Computed values

Calculations on GeTiCSn (R3m) with LDA yield a density of states within about 0.2 eV of the Fermi level of 0.593 states/eV per atom and a mean Fermi velocity of 4.722 10⁵ m/s. Calculations on Ti4CN (I-4m2) (-1% biaxial strain in the (001) plane) with GFN1-xTB (tight binding) yield an energy relative to the unstrained cell of 2.220 meV/atom and a mean in-plane stress, positive in tension of -3.102 GPa. With WC, we obtain for 2H-aluminum nitride (+2.4% strain applied along the [112̄0] axis) an energy relative to the unstrained cell of 5.680 meV/atom and a uniaxial stress, positive in tension of 7.098 GPa. Calculations on BaHfFe₂Si₂ (P4mm, #99) (-1.6% (100) biaxial strain) with LDA yield a volume of 18.6 Å³/atom. Calculations on Ca₂MnF₆ (Cmce, #64) with PBE+U yield a lattice constant a of 14.95 Å, a lattice constant b of 5.658 Å and a lattice constant c of 5.659 Å. Calculations on zirconium silicate (ZrSiO₄) (P6₃mc, #186) with PBEsol yield a density of 2.172 g/cm³, a mean distance to the nearest neighbour of 1.680 Å, a lattice constant a of 5.836 Å, a lattice constant c of 9.504 Å and a mean distance from the Zr site to its 4 nearest neighbours of 1.942 Å. As measured, ZrSiO4 (zircon, I41/amd) has a density of 4.6 g/cm³ (298 K). Calculations on HfTaC₂ (P2/m, #10) with PBE yield a theoretical band gap of 0.00 eV. Calculations on Sn₃CGe₂ (I4̄m2, #119) with PBE yield a volume of 25.0 Å³/atom. With SevenNet-0 (machine-learned potential), we obtain for Sn₄CdS₅ (I4̄m2, #119) a formation energy of -0.30 eV/atom. With r2SCAN, we obtain for iron trigallide (FeGa₃) (P4₂/mnm, #136) (remark: doubtful) an electron effective mass of 1.03 m_e. Calculations on Pd₃NiGe₂Si₂ (Pm, #6) (+2% (001) biaxial strain) with PBEsol yield a volume of 14.8 Å³/atom. With PBE, we obtain for Nb3Ru8Al (R3m) a theoretical band gap of 0.00 eV.